Calculated properties

We ran PBE on Ni$_4$GeSi$_3$ [Pm] and found that its density ρ is 6.449 g cm⁻³, its average nearest-neighbor distance is 2.304 Å, its lattice constant a is 5.250 Å, its cell parameter along the b axis is 3.375 Å, its c-axis length is 5.692 Å and its cell angle beta (conventional cell) is 90.04 degrees.
When the neutral N vacancy (next to 1 In and 5 Sc) in Sc$_5$In$_2$N$_7$ [C2/m] (42 atoms per supercell, pure elements as reference) is calculated with PBE, the defect formation enthalpy ΔH$_f$ is 2.66 eV.
We ran LAK on a 2D form of WMoO$_6$ [Pmc2$_1$] (2 ML) and found that its theoretical lowest direct band-gap energy E$_{dir}$ is 2.111 eV.
When the neutral Cd vacancy (site 4 of 4) in Cd$_8$S$_7$Se [Cmmm] (32 atoms per supercell, pure elements as reference) is calculated with r2SCAN, the defect formation enthalpy ΔH$_f$ is 3.19 eV.
We ran PBEsol on lanthanum(III) oxide [P6/mmm] (ε$_{biaxial}$ = +2%, strain plane (0001)) and found that its theoretical maximum gap around the Fermi energy is 1.494 eV and its theoretical energy gap between occupied and unoccupied states is 1.494 eV. When unstrained La2O3 (P-3m1) is measured, the band gap is 5.7 eV.
When a (100)-oriented cobalt diphosphide surface [P2$_1$/c] (t$_{film}$ = 10.1 Å) is calculated with r2SCAN, the CBM depth below vacuum is 5.18 eV.
When the neutral Se vacancy (next to 2 Ge and 1 Sn) in Sn$_2$GeSe$_6$ [C2/m] (27 atoms per supercell, pure elements as reference) is calculated with PET-MAD-S 1.6+D3(BJ) (machine-learned potential), the defect formation enthalpy ΔH$_f$ is 0.81 eV.
We ran PBEsol+D3(BJ) on the (111) surface of Cu [Fm-3m] (16.5 Å film) and found that its theoretical energy band gap is 0.00 eV. In experiments on bulk Cu (Fm-3m), the band gap is 0 eV (a metal, no gap).
When a (100)-oriented α-cristobalite silicon(IV) oxide surface (t$_{film}$ = 10.1 Å) is calculated with r2SCAN+D3(BJ) (remark: doubtful: it includes the strain energy of another functional's geometry), the surface energy is 2.24 J m⁻². When SiO2 (amorphous) is measured, the mean surface energy is 0.259 J/m² (296 K, heat of solution).
We ran rev-vdW-DF2 on a 2D form of In$_2$TeSe [Cm] (2 ML) and found that its CBM depth below vacuum is 4.68 eV.
When Ag$_4$SO [P$\bar{4}$3m] is calculated with PBE+D3(BJ) (remark: doubtful: it includes the strain energy of another functional's geometry), the alloy formation enthalpy from the Pn$\bar{3}$m parent compounds Ag$_2$O and Ag$_2$S is -18.51 meV atom⁻¹.
When TaNBr [P3m1] is calculated with SCAN, the theoretical energy band gap is 0.00 eV.
When a (001)-oriented AuGa surface [Pnma] (t$_{film}$ = 6.5 Å) is calculated with optB88-vdW, the electron work function is 4.31 eV.
When N-site C (site 4 of 4) in AlInN$_2$ [Cm] (substitution level 1/16) is calculated with PET-MAD-S 1.6 (machine-learned potential), the energy of substitution is 3.76 eV.
We ran PBEsol on the (110) surface of MnCoPtNi [Pmm2] (6.4 Å film) and found that its magnetic moment is 1.63 μB/atom.
We ran r2SCAN+SOC on a neutral C vacancy (site 2 of 3) in Zr3Ta2C5 [C2/m] (30-atom cell) and found that its electronic DOS in a window of about ±0.4 eV centered on the Fermi energy is 0.242 states/eV per atom.